r2SCAN run on W3MoO12 (space group P4) (remark: doubtful: it includes the strain energy of another functional's geometry) finished: formation energy = -2.2 eV/atom
PBE run on Ba2TiSnO6 (space group Fm-3m) finished: formation energy = -2.6 eV/atom